Computed values

With transition-state theory on rev-vdW-DF2//r2SCAN+rVV10, we obtain for the reaction Ru(chd)(CO)3 → Ru(CO)3* + chd* (Ru(chd)(CO)3 = tricarbonyl(1,3-cyclohexadiene)ruthenium) at a full inhibitor layer of butanethiol (bound by BuSH → C4H9S* + ½ H2; 6.1 per nm²) on Cu (111), bare (cell footprint 1.48 nm², gas pressure set to 10 Pa) (remark: not checked against measurements; a surface atom is drawn up, over an unknown barrier; from a constrained structure, not a true saddle; its electronic state is in doubt; the top may be a constrained point on the way into the layer; with estimated vibrations) an Arrhenius parameter Ea for the rate constant from the adsorbed state at 250 °C of 3.53 eV, a log10[k(250 °C)/s⁻¹] for the adsorbed precursor state reacting of -21.5 and a log10 of the reactive sticking probability at 250 °C of -37.4.
With rev-vdW-DF2//r2SCAN+rVV10, we obtain for H2 adsorbed on amorphous SiO2 with 4.1 OH per nm², carrying the product of O-H* + Ru(acac)2(CO)2 → O-Ru(acac)(CO)2* + Hacac (1.45 nm² supercell) (remark: not checked against measurements; one patch of a glass that a learned potential made; the precursor's own reaction is doubtful; the slab has a lower form) a molecular ΔE_ads (negative for binding) of -0.68 eV.
With transition-state theory on rev-vdW-DF2//r2SCAN+rVV10, we obtain for the reaction Mo(CO)6 → Mo(CO)5* + CO* at a full inhibitor layer of iodoethane (bound by EtI → C2H5* + I*; 1.7 per nm²) on bare TiN(100) (1.78 nm² cell, gas at 10 Pa) (remark: not checked against measurements; its electronic state is in doubt; the inhibitors move aside, over an unknown barrier; the product can fall back, so it assumes a further step that takes 1 s; with estimated vibrations) a log10(net TOF / s⁻¹) at 150 °C, without competing reactions of -5.4, a log10(net TOF / s⁻¹) at 250 °C, without competing reactions of -7.4 and a log10(net TOF / s⁻¹) at 350 °C, without competing reactions of -8.7.
Calculations on the reaction [C4H10O3Si]H* + Hf(NMe2)4 → [C4H10O3Si]Hf(NMe2)3* + HNMe2 (Hf(NMe2)4 = tetrakis(dimethylamido)hafnium) at a full inhibitor layer of butyltrihydroxysilane (bound by Si(nBu)(OH)3 + OH* → SiC4H11O3* + H2O; 4.2 per nm²), less one molecule per cell, on amorphous HfO2 with 6.7 OH/nm² (cell footprint 1.19 nm², gas pressure set to 10 Pa) with transition-state theory on r2SCAN+rVV10 (remark: not checked against measurements; one patch of a glass that a learned potential made; the reference layer relaxed to a lower form; with estimated vibrations) yield a log10(net TOF / s⁻¹) at 150 °C, without competing reactions of 4.0, a log10(net TOF / s⁻¹) at 250 °C, without competing reactions of 2.9 and a log10(net TOF / s⁻¹) at 350 °C, without competing reactions of 1.7.
With transition-state theory on optB88-vdW//r2SCAN+rVV10, we obtain for the reaction Hf(NMe2)4 → C8H23HfN4* + H* (by C-H scission; Hf(NMe2)4 = tetrakis(dimethylamido)hafnium) at a full inhibitor layer of butyltrihydroxysilane (bound by Si(nBu)(OH)3 → SiC4H11O3* + ½ H2; 5.4 per nm²) on bare W(110) (1.48 nm² cell, gas at 10 Pa) (remark: not checked against measurements; from a constrained structure, not a true saddle; includes a rearrangement of the surface; other bonds change too; the final products' energy is unknown; the inhibitors move aside, over an unknown barrier; with estimated vibrations) a log10(net TOF / s⁻¹) at 150 °C, without competing reactions of -99.2, a log10(net TOF / s⁻¹) at 250 °C, without competing reactions of -81.5 and a log10(net TOF / s⁻¹) at 350 °C, without competing reactions of -69.5.
Calculations on the reaction RuO4 → RuO3* + O* at a full inhibitor layer of octylphosphonic acid (bound by OctPO3H2 → PC8H18O3* + ½ H2; 5.7 per nm²), less one molecule per cell, on Ru (0001), bare (1.57 nm² supercell) with rev-vdW-DF2//r2SCAN+rVV10 (remark: not checked against measurements; other bonds change too; the reference layer relaxed to a lower form) yield an energy change of reaction from isolated reactants to adsorbed products of -2.38 eV.